DFT results

r2SCAN+rVV10 with HSE06 band edges gives cubic Li₂AgSb(110) covered by hexagonal PtSn(101̄0) (remark: this method failed a lab check: a barrier's change between two metals on one substrate) an n-SBH of 0.969 eV and a p-SBH of -0.304 eV.

r2SCAN+rVV10 gives Cr(110) on Al2O3(100) (β-gallia structure) an interlayer distance at the interface of 2.45 Å.

r2SCAN+rVV10 with HSE06 band edges predicts that tetragonal Ca₄Sb₂O(001) covered by orthorhombic CrB(010) (remark: this method failed a lab check: a barrier's change between two metals on one substrate) has an n-SBH of 0.339 eV and a p-SBH of 1.03 eV.

r2SCAN+rVV10 gives Fm-3m LiF(100) on P4/nmm AgLaOS(102) a work of separation of 0.538 J/m², a shortest nearest-neighbour distance across the interface of 1.96 Å and an interface dipole potential step ΔV of -0.565 eV.

r2SCAN+rVV10 gives the 2D heterostructure SnSe₂/MoSi₂N₄ an interlayer adhesion energy of 15.9 meV/Å², a van der Waals gap of 3.43 Å and a potential step due to the interface dipole of 0.121 eV.

r2SCAN with HSE06 band edges predicts that the MoSi₂/CdSe(0001) interface (remark: this method failed a lab check: a barrier's change between two contacts on one III–V crystal; this method failed a lab check: a barrier's change between two nitrides or other such compounds on Si or Ge) has an n-SBH of -0.186 eV and a p-SBH of 1.60 eV.

HSE06 with spin–orbit coupling predicts that Ge/ZnS0.625Te0.375 on Ge(110) (remark: this method failed a lab check: barrier for electrons) has an E_c(second layer) - E_c(first layer) of 0.147 eV.

r2SCAN+rVV10 predicts that cubic LaSn₃(100) deposited on cubic CaO(100) has a shortest nearest-neighbour distance across the interface of 2.58 Å and an interface dipole potential step ΔV of 1.58 eV.

r2SCAN+rVV10 with HSE06 band edges predicts that cubic SiC₂N₄(111) covered by hcp Os(0001) (remark: this method failed a lab check: a barrier's change between two metals on one substrate) has an n-SBH of 2.77 eV and a p-SBH of 2.80 eV.

r2SCAN+rVV10 with HSE06 band edges predicts that the 2D heterostructure WSeS/Bi₂Se₃ has an E_c(top layer) - E_c(bottom layer) of 1.38 eV.

r2SCAN+rVV10 gives fcc Pb(100) deposited on tetragonal K₂MgH₄(001) (remark: this method failed a lab check: work of separation) a work of separation of 0.351 J/m².

r2SCAN+rVV10 with HSE06 band edges gives a cubic NaCl(100)/hexagonal WSe₂(0001) junction an E_v(film) - E_v(substrate) of -2.48 eV and an E_c(film) - E_c(substrate) of 2.79 eV.